Calculated properties

With HISS, we obtain for the (010) surface of Ta5Mo (space group Cmmm) (13.8 Å film) a calculated band gap of 0.00 eV.
With GGA-PBEsol, we obtain for the (001) surface of Mo2Rh2Pt5 (space group C2/m) (15.6 Å film) a calculated band gap of 0.00 eV.